Simulation summary

Q: What does DFT (r2SCAN) give for LaBi3Ti3O12 [Pc]?
A: The elastic modulus c$_{44}$ is 61.0 GPa, the elastic modulus c$_{55}$ is 57.4 GPa, the elastic modulus c$_{66}$ is 66.0 GPa, the elastic modulus c$_{15}$ is -7.5 GPa, the elastic modulus c$_{25}$ is 6.6 GPa and the elastic modulus c$_{35}$ is -4.6 GPa.

Q: What does DFT (r2SCAN) give for Ba2SrMg3 [P4/mmm]?
A: The elastic modulus c$_{11}$ is 24.8 GPa, the elastic modulus c$_{12}$ is 14.6 GPa, the elastic modulus c$_{13}$ is 14.0 GPa, the elastic modulus c$_{33}$ is 26.1 GPa, the elastic modulus c$_{44}$ is 18.2 GPa and the elastic modulus c$_{66}$ is 20.0 GPa.